Q: What does rev-vdW-DF2//r²SCAN+rVV10 give for a neutral Te atom on Si's site in H-terminated Si(001)-(2×1) under −3.0% in-plane strain (2.22 nm² cell) (remark: r2SCAN+rVV10 missed its lab check)?
A: The segregation energy from the ninth atomic layer to the top atomic layer (negative if favourable) is -0.75 eV, the segregation energy from the ninth atomic layer to the second atomic layer (negative if favourable) is -0.24 eV, the segregation energy from the ninth atomic layer to the third atomic layer (between the dimer rows) (negative if favourable) is 0.11 eV, the segregation energy from the ninth atomic layer to the fourth atomic layer (between the dimer rows) (negative if favourable) is -0.03 eV, the segregation energy from the ninth atomic layer to the fourth atomic layer (under a dimer row) (negative if favourable) is 0.21 eV and the segregation energy from the ninth atomic layer to the sixth atomic layer (negative if favourable) is 0.02 eV.